DFT results

Crystal, Symmetry, Case, Theory, Result
CrIrTlO6, "P312, No. 149", -, LDA, DOS near E_F (about ±0.4 eV) 0.631 states/eV per atom; spin polarisation in the vicinity of the Fermi level 24.34 %; largest single-site spin moment (m_max) 1.147 Bohr magnetons
MoTiW2Te8, "Pmm2, No. 25", "neutral native tellurium interstitial (Te_i), simulation box of 24 atoms", rVV10, DOS near E_F (about ±0.4 eV) 0.311 states/eV per atom